First-principles data

Task: estimate the r²SCAN-D4//ωB97X-D3(BJ) result for the gas-phase dissociative ionization e⁻ + Ni(MeCp)(OH) → Ni(OH) + MeCp⁺ + 2 e⁻ (remark: not checked against measurements; a ground state's spin is unsure).
Answer: 0 K thermochemical limit for the reaction 11.46 eV

Task: estimate the r²SCAN-D4//ωB97X-D3(BJ) result for the gas-phase ion-pair formation e⁻ + SnH2Me → SnH2⁺ (as loosely held pieces) + CH3⁻ + e⁻ (remark: not checked against measurements).
Answer: 0 K thermochemical limit for the reaction 9.64 eV

Task: estimate the ωB97M-V//ωB97X-D3(BJ) result for the gas-phase dissociative electron attachment e⁻ + GaMe2(NMe2) → GaMe(NMe2) + CH3⁻ (remark: not checked against measurements).
Answer: 0 K thermochemical limit for the reaction 3.25 eV

Q: What does B2GP-PLYP-D3(BJ)//ωB97X-D3(BJ) give for the gas-phase ion-pair formation e⁻ + Rh(CO)4 → Rh(CO)3⁻ + CO⁺ + e⁻ (remark: not checked against measurements)?
A: The 0 K thermochemical limit for the reaction is 12.37 eV.

Task: estimate the CCSD(T)//ωB97X-D3(BJ) result for the gas-phase dissociative ionization e⁻ + InMe2(NCO) → InMe2 + NCO⁺ + 2 e⁻ (remark: not checked against measurements).
Answer: 0 K thermochemical limit for the reaction 15.92 eV

Q: What does ωB97M-V//ωB97X-D3(BJ) give for the gas-phase dissociative electron attachment e⁻ + OsCp → Os + Cp⁻ (remark: not checked against measurements; a structure keeps a stray imaginary mode)?
A: The 0 K thermochemical limit for the reaction is 1.27 eV.

Task: estimate the r²SCAN-D4//ωB97X-D3(BJ) result for the gas-phase dissociative ionization e⁻ + EtCOMe → CH3CO + C2H5⁺ + 2 e⁻ (parent molecule: 2-butanone).
Answer: 0 K thermochemical limit for the reaction 11.51 eV

Task: estimate the CCSD(T)//ωB97X-D3(BJ) result for electron-impact ion-pair formation from gas-phase SnHI$_{3}$ giving SnI$_{3}$⁺ and H⁻ (remark: not checked against measurements).
Answer: 0 K thermochemical limit for the reaction 9.62 eV